{"formula": "Bi2TeO6", "sg": "Cmce", "xc": "r²SCAN", "magnetization M [μB per atom]": 0.00}
{"formula": "VFeCoBe", "sg": "P4/nmm", "xc": "r²SCAN", "magnetization M [μB per atom]": 0.01}
{"formula": "CsNiO2", "sg": "Ima2", "xc": "r2SCAN+rVV10", "magnetization M [μB per atom]": 0.00}
{"formula": "RbPdPb", "sg": "F-43m", "xc": "r²SCAN", "magnetization M [μB per atom]": 0.00}
{"formula": "Cs3Au2I", "sg": "Cmmm", "xc": "r2SCAN+rVV10", "magnetization M [μB per atom]": 0.00}
{"formula": "O1-CoO2", "sg": "P-3m1", "xc": "r²SCAN", "magnetization M [μB per atom]": 0.00}
{"formula": "Tl3Au4Te3", "sg": "P-1", "xc": "r2SCAN+rVV10", "magnetization M [μB per atom]": 0.00}
{"formula": "Ca2Bi2Se2S3", "sg": "R-3m", "xc": "r²SCAN", "magnetization M [μB per atom]": 0.00}
{"formula": "KNiF4", "sg": "Cmcm", "xc": "r2SCAN+U", "magnetization M [μB per atom]": 0.00}
{"formula": "WMoSi4", "sg": "Cccm", "xc": "r²SCAN", "magnetization M [μB per atom]": 0.00}
{"formula": "KLuHf2O6", "sg": "P21/m", "xc": "GGA-PBE", "magnetization M [μB per atom]": 0.00}
{"formula": "K2TaO3(OH)", "sg": "Cm", "xc": "r²SCAN", "magnetization M [μB per atom]": 0.00}
{"formula": "K2Sr(SeO4)2", "sg": "R-3m", "xc": "r²SCAN", "magnetization M [μB per atom]": 0.00}
{"formula": "SrSn2P2", "sg": "R-3m", "xc": "r2SCAN+rVV10", "magnetization M [μB per atom]": 0.00}
{"formula": "Sm3Ni5Zn", "sg": "P-3m1", "xc": "GGA-PBE", "remark": "4f moments left out", "magnetization M [μB per atom]": 0.00}
{"formula": "Cu3SnS5", "sg": "R3m", "xc": "GGA-PBEsol", "magnetization M [μB per atom]": 0.00}
{"formula": "GaVO4", "sg": "Cmcm", "xc": "r²SCAN", "magnetization M [μB per atom]": 0.00}
{"formula": "BaMg2Ag2", "sg": "P4/nmm", "xc": "GGA-PBE", "magnetization M [μB per atom]": 0.00}
{"formula": "KCu2TaS4", "sg": "Ama2", "xc": "r²SCAN", "magnetization M [μB per atom]": 0.00}
{"formula": "CuNb4N5", "sg": "P-6m2", "xc": "r²SCAN", "remark": "the magnetic order is undecided", "magnetization M [μB per atom]": 0.10}
{"formula": "YPdSi", "sg": "Pmmn", "xc": "r²SCAN", "magnetization M [μB per atom]": 0.00}
{"formula": "K2MnS2", "sg": "P42/mcm", "xc": "r²SCAN", "magnetization M [μB per atom]": 0.00}
{"formula": "Cs2KCd3", "sg": "P63/mmc", "xc": "r²SCAN", "magnetization M [μB per atom]": 0.00}
{"formula": "AcSCl", "sg": "R-3m", "xc": "r²SCAN", "magnetization M [μB per atom]": 0.00}